First-principles data

Ta₃FeRh₂ in P4/mmm, No. 123, using the Hf₃FeRh₂ cell parameters by GGA-PBEsol => lowest Γ-point phonon frequency excluding acoustic modes (imaginary reported as negative) 52.87 cm-1
NiCuAl₂ in P3m1, No. 156 by EAM (force field) (remark: doubtful: it relaxed to a cell whose proportions differ from the given one's by over 8%) => lowest Γ-point phonon frequency excluding acoustic modes (imaginary reported as negative) 85.13 cm-1
Cu₅Ge in R32, No. 155, under biaxial strain of +0.8% in the (0001) plane by HSE => lowest Γ-point phonon frequency excluding acoustic modes (imaginary reported as negative) 97.82 cm-1
KAlSeTe in I2₁2₁2₁, No. 24, uniaxial strain ε = +2.4% along [010] by r²SCAN => lowest Γ-point phonon frequency excluding acoustic modes (imaginary reported as negative) 43.07 cm-1, one-third of the trace of the high-frequency dielectric tensor 4.660, orientationally averaged refractive index in the long-wavelength limit 2.159
HgZn2S3 in R3m by GGA-PBEsol => lowest Γ-point phonon frequency excluding acoustic modes (imaginary reported as negative) 34.21 cm-1
Ba2MgIn3 in Cm, +1.5% biaxial strain in the (001) plane by GGA-PBEsol => lowest Γ-point phonon frequency excluding acoustic modes (imaginary reported as negative) 57.57 cm-1
CsK₂RbAu₂P₂ in Pm, No. 6, under biaxial strain of -1% in the (001) plane by r²SCAN => lowest Γ-point phonon frequency excluding acoustic modes (imaginary reported as negative) 42.25 cm-1
ordered Hf₀.₂Ti₀.₈Se₂ in P-3m1, No. 164, using the HfZr₄Se₁₀ cell parameters by r2SCAN+rVV10 => lowest Γ-point phonon frequency excluding acoustic modes (imaginary reported as negative) 10.25 cm-1
MnRuPtAl in F-43m, No. 216 by PET-OMat-S (machine-learned potential) => lowest Γ-point phonon frequency excluding acoustic modes (imaginary reported as negative) 161.4 cm-1
ordered CdS₀.₅Te₀.₅ in R3m, No. 160 by GGA-PBEsol => lowest Γ-point phonon frequency excluding acoustic modes (imaginary reported as negative) 22.95 cm-1
indium nitride in F-43m, No. 216, under biaxial strain of +1.6% in the (001) plane by GGA-PBEsol => lowest Γ-point phonon frequency excluding acoustic modes (imaginary reported as negative) 432.4 cm-1
Ga₃AlN₃Sb in P3m1, No. 156 by GGA-PBEsol => lowest Γ-point phonon frequency excluding acoustic modes (imaginary reported as negative) 31.48 cm-1
Ca₂AgO₆I in R3, No. 146, uniaxial strain ε = +3% along [1-100] by r²SCAN (remark: doubtful: this method may have relaxed the cell to another structure than the given one) => lowest Γ-point phonon frequency excluding acoustic modes (imaginary reported as negative) 37.62 cm-1, one-third of the trace of the high-frequency dielectric tensor 3.770
dihafnium sulfide in P6₃/mmc, No. 194, under biaxial strain of +2.4% in the (10-10) plane by HSE => lowest Γ-point phonon frequency excluding acoustic modes (imaginary reported as negative) 72.97 cm-1
Li3Sb in Fm-3m, +1.2% shear strain between [110] and [001] by SevenNet-0 (machine-learned potential) => lowest Γ-point phonon frequency excluding acoustic modes (imaginary reported as negative) 144.9 cm-1
BaS₂O₆ in R3, No. 146 by SevenNet-0+D3(BJ) (machine-learned potential) => lowest Γ-point phonon frequency excluding acoustic modes (imaginary reported as negative) 59.03 cm-1
Zr₃TiO in Pm-3m, No. 221 by HISS => lowest Γ-point phonon frequency excluding acoustic modes (imaginary reported as negative) 142.4 cm-1
RbScSe₂ in R-3m, No. 166 by GGA-PBEsol => lowest Γ-point phonon frequency excluding acoustic modes (imaginary reported as negative) 76.64 cm-1, one-third of the trace of the high-frequency dielectric tensor 6.738, average linear thermal expansion coefficient at 300 K 16.23 ×10⁻⁶ K⁻¹, linear thermal expansivity normal to the c-axis at 300 K 14.76 ×10⁻⁶ K⁻¹, linear thermal expansion coefficient parallel to the c axis at 300 K 19.17 ×10⁻⁶ K⁻¹, Grüneisen constant γ at 300 K 1.409
As₃BN₄ in P-43m, No. 215, using the In₃BN₄ cell parameters by SevenNet-0 (machine-learned potential) => lowest Γ-point phonon frequency excluding acoustic modes (imaginary reported as negative) -326.2 cm-1
InS in Fmm2 by SevenNet-l3i5+D3(BJ) (machine-learned potential) => lowest Γ-point phonon frequency excluding acoustic modes (imaginary reported as negative) 29.71 cm-1
Li₃TaTe₄ in P-43m, No. 215 by r²SCAN => lowest Γ-point phonon frequency excluding acoustic modes (imaginary reported as negative) 35.13 cm-1, mean phonon thermal conductivity κph at a temperature of 300 K 1.181 W/(m K), direction-averaged lattice contribution to the thermal conductivity at 300 K with every element isotopically pure 1.194 W/(m K)
GeRu₂O₆ in P-31m, No. 162, using the PbRu₂O₆ cell parameters by HSE => lowest Γ-point phonon frequency excluding acoustic modes (imaginary reported as negative) -271.4 cm-1
Be₃Zn₃S₅Se in P3m1, No. 156, under biaxial strain of -1% in the (0001) plane by GGA-PBEsol => lowest Γ-point phonon frequency excluding acoustic modes (imaginary reported as negative) 45.96 cm-1, one-third of the trace of the high-frequency dielectric tensor 5.942, orientationally averaged refractive index in the long-wavelength limit 2.438, double refraction (ne − no) 0.053
tellurium dioxide in Fdd2, No. 43 by r²SCAN => lowest Γ-point phonon frequency excluding acoustic modes (imaginary reported as negative) 143.8 cm-1, mean phonon thermal conductivity κph at a temperature of 300 K 7.169 W/(m K), direction-averaged lattice contribution to the thermal conductivity at 300 K with every element isotopically pure 7.232 W/(m K) [experiment: TeO2 (paratellurite, P41212): thermal conductivity = 3 W/(m K) (single crystal)]